DFT results

r²SCAN0 run on Na2ScCrO4 in P2/m, Co substituting for Cr, 1 in 4 finished: calculated gap between the highest occupied and lowest unoccupied levels = 3.869 eV, total magnetic moment per cell = 13 Bohr magnetons, largest single-site spin moment (m_max) = 3.248 Bohr magnetons